First-principles data

According to r2SCAN, Sc₅CO₅ (No. 12) has a calculated bandgap of 0.00 eV.

According to HSE06, InGa₂AlO₆ (No. 15) has a calculated bandgap of 3.84 eV.

At the vdW-DF3-opt2 level, ZrTe₅ (No. 63) shows a net spin moment of 0.00 μB per atom.

At the strained cells' stresses (r2SCAN) level, chalcopyrite MgSiP₂ (No. 122) shows a longitudinal modulus used as AMSET input of 129 GPa.

According to Eliashberg theory (on r2SCAN's linear response, with PBEsol's spin-orbit correction), Ni₃Sn₄ (No. 12) has an electronic heat capacity coefficient calculated with r2SCAN, after any correction for spin-orbit interaction of 7.90 mJ/(mol K²), a T_c (anisotropic Eliashberg, r2SCAN, any SOC correction included) of 0.0 K, a total EPC strength of 0.27, an isotropic Eliashberg T_c of 0.0 K, a λ_ep⟨(ħω)²⟩ in r²SCAN, including any correction for spin–orbit coupling of 72 meV² and a logarithmic average phonon frequency ω_log in r2SCAN, including any spin-orbit correction of 14.3 meV.

At the strained cells' stresses (r2SCAN+rVV10) level, Ta2S9 (P-1) shows a longitudinal modulus used as AMSET input of 38 GPa.

According to G0W0 from PBEsol, MgCu₄In (No. 216) (start: PBEsol) has a PBEsol+G0W0 quasiparticle lifetime of electrons 2 eV above the Fermi level of 18.5 fs, an electron λ_inel (2 eV, G₀W₀ on PBEsol) of 13.7 nm, a hole lifetime at 2 eV (G0W0 on PBEsol) of 12.2 fs, a hole inelastic mean free path at 2 eV (G0W0 on top of PBEsol) of 1.5 nm and an electron λ_inel (5 eV, G₀W₀ on PBEsol) of 3.51 nm.

According to r2SCAN+rVV10, the (201) Sc₄Sb₃S surface (No. 65) has a WF of 3.91 eV.

Measurements on ZnS (P63mc) find a density of 4.09 g/cm³ (wurtzite 2H, X-ray density). Measurements on ZnS (β, F-43m) find a cohesive energy of 3.17 eV per atom (298 K). At the r2SCAN level, wurtzite ZnS shows a crystal density of 4.13 g/cc, a formation energy with respect to competing phases of -597 meV atom⁻¹ and a cohesive energy of 3.19 eV per atom.

At the HSE06 level, Li₂Ti₂O₅ (No. 37) shows an enthalpy of formation of -2.86 eV per atom.

According to r2SCAN, Hf₃SnO₈ (No. 1) (spin-restricted) has an enthalpy of formation of -3.29 eV per atom.

According to r2SCAN, K₂Cd₃GeAs₄ (No. 8) has an enthalpy of formation of -0.37 eV per atom.

At the r2SCAN level, Ac₂ZnO₂ (No. 139) shows a shear modulus μ of 19 GPa and an E-modulus of 51 GPa.

According to r2SCAN, Sr₂NiSi (No. 160) (remark: the magnetic order is undecided) has a net spin moment of 0.03 μB per atom.

According to Boltzmann equation in r2SCAN, Li2CuSb (F-43m) has a relative coherence contribution to the lattice thermal conductivity at 300 K (BTE, r2SCAN) of 5.95 %, a κ_ph anisotropy ratio (max/min, 300 K, r2SCAN-BTE) of 1.00, a κ_lat along the lowest-conductivity axis (T = 300 K, r²SCAN) of 3.88 W/m·K, a mean relative phonon linewidth at 300 K (BTE, r2SCAN) of 3.16 % and an orientation-averaged phonon thermal conductivity at 300 K from r²SCAN Boltzmann transport calculations of 3.88 W/m·K.

At the Boltzmann equation in the hybrid HSE06, with Al's mass set to 114.8 level, Cu2InAlSe4 (I-4) (temperature: 300, mass of: Al, mass: 114.8) shows a ⟨κ_l⟩ (300 K, BTE, HSE06, one element assigned a different mass) of 5.78 W/m·K, a largest eigenvalue of the κ_l tensor at 300 K (Peierls–Boltzmann equation, HSE06, mass of one species rescaled) of 6.32 W/m·K, a lattice thermal conductivity along the least conductive direction at 300 K (BTE, HSE06, atomic mass of one element changed) of 5.51 W/m·K, a lattice thermal conductivity anisotropy ratio κ_max/κ_min at 300 K (BTE, HSE06, one element's mass changed) of 1.15, a HSE06-BTE mean phonon thermal conductivity κ_ph at 300 K with no isotope disorder and the mass of one element substituted of 5.81 W/m·K and a phonon ⟨Γ/ω⟩ at 300 K (HSE06, BTE, modified mass for one element) of 2.70 %.